Simulation summary

At the r2SCAN level, Ca replacing Hf (CaHf) in HfZrO4 (hafnium zirconate) (P21) (ordered alloy) shows a dNN(Ca–O) at q = -1 of 2.23 Å and a calcium displacement from the lattice site in the -1 charge state of 0.06 Å.
According to r2SCAN, Ca replacing Ge (CaGe) in rutile germanium oxide has a dNN(Ca–O) at q = -1 of 2.09 Å, a calcium displacement from the lattice site in the -1 charge state of 0.08 Å, a dNN(Ca–O) at q = -2 of 2.10 Å and a calcium displacement from the lattice site in the -2 charge state of 0.01 Å.